DFT results

zirconium monosulfide (P4/nmm), substitutional Br on the S site (Br_S), 1 in 16
functional: PBEsol
N(E) within ~0.4 eV of E_F: 0.578 states/eV per atom

MoNiB2 (Pnma)
functional: HSE06
N(E) within ~0.4 eV of E_F: 0.194 states/eV per atom

CdI2-type hafnium(IV) telluride, neutral vacancy on the Te sublattice (V_Te), 27-atom cell
functional: r2SCAN+D3(BJ)
N(E) within ~0.4 eV of E_F: 0.395 states/eV per atom

Mg5AgZn2 (Fmmm)
functional: LDA
N(E) within ~0.4 eV of E_F: 0.330 states/eV per atom

LaGa6 (P4/nbm)
functional: r2SCAN+SOC
N(E) within ~0.4 eV of E_F: 0.230 states/eV per atom

Y2Pt4Al3Ge (P-4m2), neutral vacancy on the Y sublattice (V_Y), 30-atom cell
functional: MS1
N(E) within ~0.4 eV of E_F: 0.454 states/eV per atom

TiWMoCo5 (Amm2)
functional: TM
N(E) within ~0.4 eV of E_F: 1.008 states/eV per atom
electron spin polarization in an energy window around E_F: 7.40 %
maximum site-projected spin moment: 0.837 μ_B

Pd8Zn2Se (P4/mmm)
functional: HSE06
N(E) within ~0.4 eV of E_F: 0.442 states/eV per atom

Sc2Rh3Sn2 (R3m), substitutional Si on the Sn site (Si_Sn) (11-fold site), 1 in 8
functional: r2SCAN+SOC
N(E) within ~0.4 eV of E_F: 0.403 states/eV per atom

PtSnTe (Pca2_1)
functional: PBEsol
N(E) within ~0.4 eV of E_F: 0.149 states/eV per atom

CaAg2Si2 (I4/mmm), neutral Ag-on-Ca antisite defect (Ag_Ca), 25-atom cell
functional: PBEsol
N(E) within ~0.4 eV of E_F: 0.328 states/eV per atom

Sc2ZrGa9 (P4/mmm)
functional: PBEsol
N(E) within ~0.4 eV of E_F: 0.386 states/eV per atom

A15 V3Pd, substitutional Ir on the vanadium site (Ir_V), 1 in 24
functional: PBEsol
N(E) within ~0.4 eV of E_F: 1.268 states/eV per atom

Zr5Si4 (P63/mcm)
functional: HISS
N(E) within ~0.4 eV of E_F: 0.363 states/eV per atom

La3Fe2Cu2Si4 (Immm), neutral Cu-on-La antisite defect (Cu_La) (15-fold site), 33-atom cell
functional: HSEsol
N(E) within ~0.4 eV of E_F: 0.419 states/eV per atom

MoRu6Co3 (P3m1), substitutional Au on the Ru site (Au_Ru) (site 4 of 6), 4.17% Au
functional: rVV10
N(E) within ~0.4 eV of E_F: 1.086 states/eV per atom
electron spin polarization in an energy window around E_F: -7.42 %
total spin moment m_s of the cell: 13.68 μ_B
maximum site-projected spin moment: 1.359 μ_B

Co3Cu2Al8 (Cmmm), Rh substituting for Co (8-fold site), 1 in 6
functional: r2SCAN
N(E) within ~0.4 eV of E_F: 0.334 states/eV per atom

Ca2Cu4GaSi3 (P-4m2)
functional: vdW-DF-cx
N(E) within ~0.4 eV of E_F: 0.396 states/eV per atom

Fe4PtNi3 (P4/mmm)
functional: v2-sregTM
N(E) within ~0.4 eV of E_F: 0.687 states/eV per atom
electron spin polarization in an energy window around E_F: -48.02 %
maximum site-projected spin moment: 2.786 μ_B

LaIrAl6 (P4/mmm), substitutional Ge on the Al site (Ge_Al) (9-fold site), 1 in 24
functional: AM05
N(E) within ~0.4 eV of E_F: 0.330 states/eV per atom

LaZnSi (I-4m2)
functional: HSE06
N(E) within ~0.4 eV of E_F: 0.440 states/eV per atom

Y3Cu9ZnGa5 (C2/m), close pair
functional: r2SCAN
N(E) within ~0.4 eV of E_F: 0.447 states/eV per atom
pair interaction energy (negative = attractive): 0.036 eV

LaTiGe3 (P6_3/mmc), neutral vacancy on the Ge sublattice (V_Ge), 30-atom cell
functional: r2SCAN
N(E) within ~0.4 eV of E_F: 0.383 states/eV per atom

WSnS4 (Cm), substitutional Nb on the W site (Nb_W), 1 in 6
functional: rVV10
N(E) within ~0.4 eV of E_F: 0.410 states/eV per atom